Calculated properties

Calculations on a surface Cu atom (bonded to 9 Cu, and to Si of the adsorbate; level with the adsorbate-free surface's top heavy atom) beside intact adsorbed SiCl3 on bare Cu(111) surface (at a coverage of 1.14/nm²) with RPBE ΔSCF on r²SCAN+rVV10 geometries (remark: its lab check passed, but had no case like this) yield a Cu 2p3/2 binding energy (referenced to the Fermi level, calibrated to one measured line) of 933.23 eV and a Cu 2p3/2 CLS relative to the substrate component of 0.42 eV.
With r²SCAN ΔSCF on r²SCAN+rVV10 geometries, we obtain for a surface Cu atom (bonded to O, and to N of the adsorbate; 0.3 Å below the adsorbate-free surface's top heavy atom) beside reacted SiH2(NHtBu)2 (split into C8H21N2Si (on Cu and O) and OH (with O from the slab, with no bond to the surface)) on bare Cu2O(111) (coverage 0.81 per nm²) (remark: its lab check passed, but had no case like this; another termination may be more stable; the surface is metastable, as it has a lower form; includes a rearrangement of the slab; its calibration, in a metal, may not carry over; other products may be lower; less sure for a transition metal in a compound) a binding energy Eb of the copper 2p3/2 level with respect to the vacuum level of the surface without adsorbates (calibrated to one measured line) of 937.66 eV.